Q: What does r2SCAN ΔSCF on r2SCAN+rVV10 geometries give for an F atom (in a molecule with no bond to the surface; bonded to Cl; one of 2 alike) of intact adsorbed ClF3 on amorphous Al2O3 with 7.2 F atoms/nm² (θ = 0.90 nm⁻²) (remark: not checked against measurements; one small patch, and a learned potential made the glass; the surface is metastable, as it has a lower form; partly dissociated, with a bond stretched by over 18%; a bond of the surface opens)?
A: The initial-state part of the F 1s shift (relative to F bonded to Cl in gaseous ClF3, a mean over 2 such atoms) is 1.80 eV.

Q: What does r2SCAN on HSE06 geometries give for C on B's site next to O on N's site in BN [F-43m] (charge -1, spin 1/2, about Cs symmetry, nucleus: C with 2 N at 1.43 Å and 1 B at 1.58 Å, part of the defect and with the most spin) (remark: in a test radical the isotropic part was over 25% off the all-electron value)?
A: The isotropic ¹³C hyperfine coupling a is 368 MHz and the axial ¹³C hyperfine coupling b (A∥ = a + 2b) is 80.6 MHz.

Task: estimate the HSE result for an O vacancy defect near the Si(001)–nitrided SiO2 interface (a-SiO2 side, 4.0 Å from interface 1, site with 2 Si nearest neighbors) (remark: one site in one model; a metastable level; this method missed its lab check; includes rebonding).
Answer: mass-weighted displacement ΔQ between the charge states (+2/+1) 7.4 amu^½ Å

Task: estimate the r2SCAN ΔSCF on r2SCAN+rVV10 geometries result for an O atom (in C2H7O3Sn; bonded to C and Sn, and to In of the surface) of the adsorbed product of the step O-Sn(OMe)3* + H2O → O-Sn(OH)(OMe)2* + MeOH (earlier: Sn(OMe)4 monomer binds at O-H and loses OMe as MeOH) on amorphous InGaZnO4 with 6.9 OH groups/nm² (θ = 0.86 nm⁻²) (remark: not checked against measurements; one small patch, and a learned potential made the glass; the surface is metastable, as it has a lower form; the product may have lower forms).
Answer: core-level O 1s binding-energy shift (relative to O bonded to C and Sn in gaseous Sn(OMe)4) -0.81 eV, initial-state part of the O 1s shift (relative to O bonded to C and Sn in gaseous Sn(OMe)4) 0.38 eV and final-state (screening) part of the O 1s shift (relative to O bonded to C and Sn in gaseous Sn(OMe)4) -1.19 eV

Q: What does binary-encounter-Bethe (BEB) theory on G0W0 levels//ωB97X-D3(BJ) give for gaseous Cu(acac) (name: (acetylacetonato)copper) (remark: not checked against measurements)?
A: The electron-impact ionization rate coefficient (Maxwellian electrons, kT = 2 eV) is 6e-16 m³/s, the electron-impact ionization rate coefficient (Maxwellian electrons, kT = 3 eV) is 4.2e-15 m³/s, the electron-impact ionization rate coefficient (Maxwellian electrons, kT = 5 eV) is 2.5e-14 m³/s and the electron-impact ionization rate coefficient (Maxwellian electrons, kT = 10 eV) is 1.3e-13 m³/s.

Task: estimate the r2SCAN+rVV10 result for a surface S atom (bonded to H and Ge, and to Al of the adsorbate; 0.2 Å below the adsorbate-free surface's top heavy atom) beside the adsorbed product of the step S-H* + AlMe3 → S-AlMe2* + CH4 on Ge(100)-(2×1) with one SH and one H coadsorbed on each dimer in a non-alternating arrangement along the row (θ = 0.78 nm⁻²) (remark: the product may have lower forms).
Answer: bond length S-H 1.35 Å, bond length S-Ge 2.32 Å and bond length S-Al (to the adsorbate) 2.50 Å

Task: estimate the RPBE at r2SCAN's lattice result for a Be substitutional on Al neighboring an interstitial H atom in AlN (aluminium nitride) (charge 0, C3v symmetry, local vibrational mode: the only one, mainly a stretch of N-H).
Answer: harmonic wavenumber 3458 cm-1

Q: What does r2SCAN+rVV10 give for a shorted MIM structure with cobalt-terminated CoAl(001) plates and a (001)-oriented P4mm PbTiO3 insulator (16 cation layers, TiO2 below, PbO above, CsCl-type CoAl lattice-matched to the film, abrupt interfaces, monodomain, polarization oriented toward the top interface, numbering from the bottom interface (P points away from it)) (remark: not checked against measurements)?
A: The density of states at the Fermi level in cation plane 1 is 0.12 per eV per cation, the density of states at the Fermi level in cation plane 2 is 0.015 per eV per cation, the density of states at the Fermi level in cation plane 3 is 0.0061 per eV per cation, the density of states at the Fermi level in cation plane 4 is 0.00045 per eV per cation, the density of states at the Fermi level in cation plane 5 is 0.00018 per eV per cation and the density of states at the Fermi level in cation plane 6 is 1.3e-05 per eV per cation.

Task: estimate the optB88-vdW//rev-vdW-DF2 result for the reaction Al(CH3CH(CH2)CH3)2(acac)* → Al(CH3CH(CH2)CH3)2* + acac* on Al-terminated NiAl(100) (acac: acetylacetonate) (remark: this method puts whole depositions too far uphill).
Answer: reaction energy (each species adsorbed separately) 0.21 eV

Q: What does LAK on r2SCAN geometries give for an O atom (bonded to 4 In; 3.43 Å from the defect) at interstitial H (charge -1; as a hydroxyl; nearest metals In at 2.6 Å, In at 2.7 Å, In at 2.7 Å, In at 2.8 Å and In at 2.9 Å) in amorphous In-Ga-Zn oxide (In:Ga:Zn = 2:3:1) (remark: such values missed their lab check; a learned potential made the glass; it may ionize in a larger cell; metals trap two of the electrons, and in HSE06 such forms are almost never as stable as charge +1; includes a lasting rearrangement of the glass)?
A: The quadrupole coupling C_Q of ¹⁷O is -1.68 MHz.

Q: What does RPBE//rev-vdW-DF2 give for CH3CH2CH2C* → CH3CH2CHC* + H* on the Si/Ti-terminated C54-TiSi2(131) surface (lattice parameters a < b < c)?
A: The activation barrier from the adsorbed reactant is 0.56 eV.

Q: What does GGA-PBEsol give for cubic Al3Sc (scandium trialuminide) [Pm-3m] (L1_2 structure, at 4 GPa hydrostatic pressure, uniaxial tension along [100], other stresses relaxed, stress and strain measured from the pressurized state)?
A: The true tensile stress (at 1% tensile strain) is 2.01 GPa, the true tensile stress (at 2.5% tensile strain) is 4.87 GPa, the true tensile stress (at 5% tensile strain) is 9.09 GPa, the true tensile stress (at 7.5% tensile strain) is 12.6 GPa, the true tensile stress (at 10% tensile strain) is 15.2 GPa and the true tensile stress (at 12.5% tensile strain) is 16.6 GPa.

Q: What does GGA-PBEsol give for the (11-29) surface of hexagonal Ti (titanium) [P63/mmc] (unreconstructed (0001) vicinal) (remark: not checked against measurements)?
A: The surface energy is 2.28 J/m².
Experiment gives Ti (Im-3m) a mean surface energy of 1.7 J/m² (high temperature, near melting point).

Task: estimate the optB88-vdW//rev-vdW-DF2 result for the reaction Ru(acac)2(CO)2* → Ru(acac)2(CO)* + CO* on Ru(10-15) precovered with 5.9 CO per nm² (1.69 nm² cell, acac: acetylacetonate) (remark: the same calculation in rev-vdW-DF2 missed its lab check on clean surfaces' barriers; any barrier to entering the layer is left out).
Answer: energy of the transition state relative to the gas-phase reactant -2.80 eV

Q: What does r²SCAN give for the 19 O atoms (those within 4 Å of the defect) at an O vacancy with one H 2.9 Å away (charge -1; as H on metal; the missing O was bonded to 1 In, 1 Ga and 2 Zn; the metals nearest to the vacant site are Ga at 1.7 Å, In at 1.9 Å, Zn at 2.2 Å, Zn at 2.3 Å and In at 3.6 Å) in amorphous mixed oxide of indium, gallium and zinc in the atomic proportions 3:2:1 (remark: not checked against measurements; a learned potential made the glass; it may ionize in a larger cell; metals trap two of the electrons, and in HSE06 such forms are almost never as stable as charge +1; without the cell's charged background, about 0.2 eV higher per unit of positive charge)?
A: The mean initial-state O 1s binding-energy shift (relative to the same atoms without the defect) is -0.11 eV.

Q: What does r²SCAN give for antimony impurity atoms dissolved in cubic Ta (elemental tantalum) [Im-3m] (remark: this method missed its lab check on differences between solutes)?
A: The equilibrium activation energy of diffusion by vacancies, from its most stable site is 3.72 eV.

Q: What does r²SCAN give for interstitial H near the interface of amorphous Al2O3 on ZnO(11-20) (in ZnO, 2.3 Å from interface 1, +1 charge state attached to 1 O, -1 charge state attached to 2 Zn) (remark: one site in one model; shallow levels aren't counted)?
A: The stable charge across the gap of ZnO is 1 e.

Task: estimate the r2SCAN+rVV10 result for free-standing TiO2(001) (α-PbO2-type parent phase, Pbcn, No. 60, thickness of 6 cation layers) (indexing cell 4.5 × 5.5 × 4.9 Å, surface cell 2×1, H2O coverage per face: 3 per 50 Å²) (remark: not checked against measurements; sensitive to the arrangement of H).
Answer: magnitude of the difference between its faces' vacuum levels 0.00 eV and change in ionisation energy from the bare film (from the bulk band edge, mean of both faces) -0.85 eV

Q: What does r2SCAN+rVV10 give for a parallel-plate capacitor of wurtzite-type Zn0.67Mg0.33O(0001) with both Au(111) plates grounded (film 8 cation planes thick, ordered alloy, zigzag chains of the rarer cation, fcc Au coherently strained to the film, abrupt single-domain model, interface toward which P points) (remark: not checked against measurements; an electrode reconstructed)?
A: The areal density of contacts from the film's Mg to the electrode's Au is 3.7 per nm², the shortest length of contacts from the film's Mg to the electrode's Au is 2.72 Å, the mean length of contacts from the film's Mg to the electrode's Au is 2.72 Å, the areal density of contacts from the film's Zn to the electrode's Au is 22.0 per nm², the shortest length of contacts from the film's Zn to the electrode's Au is 2.80 Å and the mean length of contacts from the film's Zn to the electrode's Au is 2.82 Å.

Q: What does LAK on r2SCAN geometries give for Zn-doped GaAlAs2 (P-4m2, 6.25% of Ga sites substituted, 6.8×10²⁰ cm⁻³) (chemically ordered alloy, periodic neutral impurities, r2SCAN lattice of the undoped host, spin-orbit coupling neglected) (remark: not checked against measurements)?
A: The band velocity relative to the undoped band's (corrected for the array's band folding, at the Fermi surface) is 0.98, the spectral weight kept by the unfolded band (at the Fermi surface) is 94 %, the share of the band on Zn (at the Fermi surface) is 3.0 % and the share of the band on the replaced atom before doping (at the Fermi surface) is 0.9 %.

Task: estimate the HSE result for an O vacancy with added 2 H near the interface of monoclinic HfO2(001) on amorphous SiO2 (5.9 Å into the monoclinic HfO2 from interface 1) (remark: one site in one model; the passivant doesn't stay bonded at the defect; not checked against measurements).
Answer: binding energy (positive if bound) relative to 2 separate atoms of interstitial H 4.7 Å into the monoclinic HfO2 (Fermi level at the VBM of monoclinic HfO2) -0.31 eV

Q: What does GGA-PBEsol give for diffusion of the pair of substitutional O and a vacancy on N sites along the Σ7 (21-30) twin boundary in WC-type TaN (remark: not checked against measurements)?
A: The migration barrier (along [0001]) is 3.70 eV, the migration barrier (along [4-510]) is 4.80 eV, the migration barrier in the easiest direction minus the bulk's is 0.04 eV and the migration barrier in the easiest direction minus the bulk's, plus the segregation energy is -4.14 eV.

Q: What does ωB97M-V/C-PCM//B3LYP-D4 give for the aqueous cleavage of the Si-N bond of Si(NH2)2(OH)-NHSiH3 (a cluster model of silicon nitride) by H3PO4 with H3O⁺ (3 further explicit waters, etchant at 1 mol/L, its parts already together, associative path) (remark: this method missed its lab check; no saddle was found, so a constrained structure stands in for it)?
A: The Gibbs energy of the fourth transition state relative to the separated reactants (Si-N breaks, 25 °C) is -37.9 kJ/mol.

Q: What does PW6B95-D3(BJ)//ωB97X-D3(BJ) give for the reactant-side complex (gas-phase ligand exchange, RuF5 + SiH(CH3)3 → RuHF4 + SiF(CH3)3) (on the quartet potential energy surface) (remark: not checked against measurements)?
A: The enthalpy at 298 K relative to the separated reactants is -123.3 kJ/mol.